Computed values

SCAN+rVV10 gives Sr3In3SnGe2H3 (R3) a hole effective mass mh* harmonically averaged over directions of 0.103 m0 and an excess enthalpy over a mechanical mixture of P3m1 SrInGeH and P3m1 SrInSnH of 2.210 meV/atom.

PBEsol gives KMnSbI6 (P312) (remark: doubtful) a hole effective mass mh* harmonically averaged over directions of 1.716 m0.